When an N atom (in C6H18N3Si; bonded to 2 C and Si; N-C 1.47 to 1.48 Å, N-Si 1.79 Å) of reacted SiH(NMe2)3 (split into C6H18N3Si (on Si) and H (on Ni)) on bare (010) surface of NiSi (space group Pnma, b < a and b < c) (surface coverage 0.89 nm⁻²) is calculated with PBEsol ΔSCF on r²SCAN+rVV10 geometries (remark: not checked against measurements; the thin slab distorts; the surface is metastable, as it has a lower form; other products may be lower), the core-level N 1s binding-energy shift (relative to N bonded to 2 C and Si in gaseous SiH(NMe2)3, after adding the adsorbate-free surface's work function) is 0.31 eV.
When an N atom (bonded to H and 2 C, and to Al of the surface) of intact adsorbed HNEt2 on bare NiAl(110) (coverage 1.08 per nm²) is calculated with r²SCAN ΔSCF on r²SCAN+rVV10 geometries (remark: not checked against measurements), the core-level N 1s binding-energy shift (relative to N bonded to H and 2 C in gaseous HNEt2, after adding the adsorbate-free surface's work function) is 0.36 eV, the initial-state part of the N 1s shift (relative to N bonded to H and 2 C in gaseous HNEt2, after adding the adsorbate-free surface's work function) is 2.94 eV and the final-state (screening) part of the N 1s shift (relative to N bonded to H and 2 C in gaseous HNEt2, after adding the adsorbate-free surface's work function) is -2.58 eV.
When an N atom (in C4H13N2OZr; bonded to 2 C and Zr, and to Zr of the surface) of the adsorbed product of the step O-Zr(NMe2)3* + H2O → O-Zr(NMe2)2(OH)* + HNMe2 (earlier: Zr(NMe2)4 binds at O-H and loses NMe2 as HNMe2) on hydroxylated m-ZrO2(-111) at a bridging OH coverage of 4.5 nm⁻² (surface coverage 0.75 nm⁻²) is calculated with HSE06 ΔSCF on r²SCAN+rVV10 geometries (remark: not checked against measurements; the product may have lower forms), the core-level N 1s binding-energy shift (relative to N bonded to 2 C and Zr in gaseous Zr(NMe2)4) is -0.19 eV.
We ran PBEsol ΔSCF on r²SCAN geometries on C on B's site in BN in F-43m (charge +1, atom: N with 1 C at 1.51 Å and 3 B at 1.60 Å, 1.5 Å from the defect) (remark: such values missed their lab check) and found that its core-level N 1s binding-energy shift (relative to the perfect crystal) is 1.74 eV.
We ran HSE06 ΔSCF on r²SCAN+rVV10 geometries on an N atom (in C6H17HfN2O; bonded to 2 C and Hf; one of 2 alike) of the adsorbed product of the step O-Hf(NEtMe)3* + H2O → O-Hf(NEtMe)2(OH)* + HNEtMe (earlier: Hf(NEtMe)4 binds at O-H and loses NEtMe as HNEtMe) on hydroxylated m-HfO2(001) at a bridging OH coverage of 7.6 nm⁻² (surface coverage 0.95 nm⁻²) (remark: not checked against measurements; the product may have lower forms) and found that its core-level N 1s binding-energy shift (relative to N bonded to 2 C and Hf in gaseous Hf(NEtMe)4) is -0.50 eV.
When an N atom (in Cl3H2MoN; bonded to 2 H and Mo) of the adsorbed product of the step O-MoCl4* + NH3 → O-MoCl3(NH2)* + HCl (earlier: MoCl5 binds at O-H and loses Cl as HCl) on (101)-oriented α-cristobalite SiO2 with a single-silanol surface concentration of 4.9 × 10¹⁴ cm⁻² (surface coverage 0.61 nm⁻²) is calculated with r²SCAN ΔSCF on r²SCAN+rVV10 geometries (remark: not checked against measurements; the product may have lower forms), the core-level N 1s binding-energy shift (relative to N bonded to 3 H in gaseous NH3) is -1.07 eV, the initial-state part of the N 1s shift (relative to N bonded to 3 H in gaseous NH3) is 1.94 eV and the final-state (screening) part of the N 1s shift (relative to N bonded to 3 H in gaseous NH3) is -3.01 eV.
We ran PBEsol ΔSCF on HSE06 geometries on an N atom (bonded to 3 Si at 1.71 to 1.80 Å; 0.0 Å from the defect's centre; 3.2 Å into the amorphous Si3N4 from the interface at the metal face (0001) of Al0.25Ga0.75N) at an N dangling bond (backed by two Si) (charge -1; 3.2 Å into the amorphous Si3N4 from the interface at the metal face (0001) of Al0.25Ga0.75N) in a stack of Si3N4 on the polar planes of Al0.25Ga0.75N (remark: atoms' shifts narrowly missed their lab check; one small model of the interface; the defect has rebonded away from its first site; includes this model's interface dipole) and found that its core-level N 1s binding-energy shift (relative to the mean line inside the Al0.25Ga0.75N without the defect) is -0.72 eV, its initial-state part of the N 1s shift (relative to the mean line inside the Al0.25Ga0.75N without the defect) is -1.44 eV and its final-state (screening) part of the N 1s shift (relative to the mean line inside the Al0.25Ga0.75N without the defect) is 0.72 eV.
We ran PBEsol ΔSCF on r²SCAN+rVV10 geometries on an N atom (bonded to 2 C and Hf, and to Ga of the surface) of intact adsorbed Hf(NMe2)4 on bare amorphous InGaZnO4 (coverage 0.86 per nm²) (remark: not checked against measurements; one small patch, and a learned potential made the glass; partly dissociated, with a bond stretched by over 18%) and found that its core-level N 1s binding-energy shift (relative to N bonded to 2 C and Hf in gaseous Hf(NMe2)4) is 1.05 eV.